Computed values

Task: estimate the DFT-PBEsol result for AuNi2Pt3 (space group P4/mmm).
Answer: average DOS within approximately ±0.2 eV of the Fermi level 1.296 states/eV per atom, spin polarization near the Fermi level -35.07 %, G_VRH 73.05 GPa, polycrystalline Young's modulus (Hill) 198.9 GPa, elastic modulus C11 379.8 GPa and elastic modulus C12 160.3 GPa